First-principles data

HSE03 gives As1 Be1 P1 Sn1 in I2<sub>1</sub>2<sub>1</sub>2<sub>1</sub> a reciprocal of the direction-averaged inverse hole effective mass of 0.208 m₀, a modulus of rigidity (Hill average) of 51.09 GPa, a Young's modulus E in the Hill approximation of 124.5 GPa, a Poisson's ratio (Voigt–Reuss–Hill average) of 0.219, a longitudinal sound velocity v<sub>l</sub> (polycrystalline) of 5.533 km/s and a transverse acoustic velocity v<sub>T</sub> in polycrystalline form of 3.321 km/s.
GGA-PBEsol predicts that Au1 Zn4 Zr1 in P6/mmm has an electronic density of states near the Fermi level (within about 0.2 eV) of 0.398 states/eV per atom, a modulus of rigidity (Hill average) of 51.61 GPa, a Young's modulus E in the Hill approximation of 135.8 GPa, a C<sub>11</sub> of 216.6 GPa, a C<sub>12</sub> of 82.06 GPa and a C<sub>13</sub> of 77.49 GPa.
LDA gives Au1 In2 Zr1 in P4/mmm a lowest ω<sub>opt</sub>(Γ) (< 0 if imaginary) of 64.09 cm-1.
r²SCAN gives Cl2 Cs2 I2 Sn1 in I4/mmm a reciprocal of the direction-averaged inverse hole effective mass of 0.282 m₀.
GGA-PBEsol gives K2 Pd1 S2 in Cmc2<sub>1</sub> a calculated minimum direct energy gap of 1.517 eV.
r²SCAN predicts that Ag1 Cu1 Mg1 Sn1 Te4 in I-4 (ε_[001] = -1%, uniaxial) (remark: without LO-TO splitting) has a highest phonon wavenumber at q = 0 (without LO–TO splitting) of 253 cm-1.
HSE06 predicts that Rb1 Te3 V1 in C222<sub>1</sub> has a calculated E<sub>g</sub> of 0.00 eV.
r2SCAN0 predicts that scandium sesquiselenide in Immm has a calculated minimum direct energy gap of 3.157 eV. As measured, Sc2Se3 (Fddd) has a band gap of 2.13 eV.
GGA-PBEsol gives Cd2HgZn3Te6 in P3m1 an average volume per atom of 31.0 A^3/atom.
SevenNet-l3i5 (machine-learned potential) predicts that Cd1 Mg1 N4 Pb2 in I-4 has a ΔH<sub>f</sub> of 0.37 eV per atom.
HSE06+D3(BJ) predicts that Al1 C1 Cl4 Cu1 O1 in P-1 (ε_[100] = +1%, uniaxial) (remark: doubtful: the cell may not be fully relaxed) has a calculated E<sub>g</sub> of 5.52 eV.
PET-OMat-S (machine-learned potential) predicts that Al3 Ni1 Ta2 in P6<sub>3</sub>/mmc (remark: without LO-TO splitting) has a highest phonon wavenumber at q = 0 (without LO–TO splitting) of 532 cm-1.
GGA-PBEsol predicts that TiIr2Ga in P4/mmm has an average volume per atom of 14.2 A^3/atom.
PET-OMat-S+D3(BJ) (machine-learned potential) gives Ag1 Hg2 In1 S1 Se3 in Cm an average volume per atom of 27.7 A^3/atom.
r²SCAN predicts that Hg2 Mg2 S5 Zn1 in R3m has a calculated minimum direct energy gap of 1.211 eV.
PET-MAD-S 1.6 (machine-learned potential) gives Hg1 S1 Se2 Zn2 in Cm a B<sub>0</sub> of 59 GPa.
r2SCAN+D3(BJ) predicts that Ga8TeSe7 in P3m1 (+0.75% uniaxial strain along [11-20]) has an average volume per atom of 25.4 A^3/atom.
LDA predicts that Al2 Se4 Te1 in I4/m has a lowest ω<sub>opt</sub>(Γ) (< 0 if imaginary) of 96.41 cm-1.
r²SCAN gives Co1 Ni7 in Fm-3m (remark: without LO-TO splitting) a highest phonon wavenumber at q = 0 (without LO–TO splitting) of 304 cm-1.
GFN1-xTB (tight binding) gives S1 Se1 W1 in P-3m1 ((0001) in-plane biaxial strain of -1.6%) a strain energy E<sub>s</sub> of 6.528 meV per atom and a mean in-plane stress (negative in compression) of -3.741 GPa.
HSE12s gives Mo6 Nb1 in R-3m a calculated E<sub>g</sub> of 0.00 eV.
mBJ gives Ga6N5As in P31m a reciprocal of the direction-averaged inverse hole effective mass of 0.537 m₀.
N12 predicts that Hg1 Sc2 Se2 Te2 in C2 (biaxially strained by +3% in the (001) plane, cell otherwise fixed) has a strain energy E<sub>s</sub> of 7.148 meV per atom and a mean in-plane stress (negative in compression) of 1.190 GPa.
PET-OMat-S (machine-learned potential) predicts that Pd1 Pt7 Si4 in I-42m has a ΔH<sub>f</sub> of -0.71 eV per atom.